First-principles data

B2 IrAl (Pm-3m), Ga substituting for Ir, 1 in 16 by PBEsol → average DOS within approximately ±0.4 eV of the Fermi level 0.319 states/eV per atom
NbSn4S8Se2 (P-3m1, #164), Sb_Sn center (next to 3 S and 3 Se), 1 in 16 by SG4 → average DOS within approximately ±0.4 eV of the Fermi level 0.225 states/eV per atom
Zr-Co-Al compound ZrCo2Al (Pm-3m, #221) by rev-vdW-DF2 → average DOS within approximately ±0.4 eV of the Fermi level 0.745 states/eV per atom, spin polarization P close to the Fermi level 9.10 %, largest local magnetic moment (spin contribution) 0.587 μB
Zr2RhNiCu2In2 (P-4m2, #115), neutral Ni_Cu center (site 1 of 2), 32-atom cell by HSE12s → average DOS within approximately ±0.4 eV of the Fermi level 0.455 states/eV per atom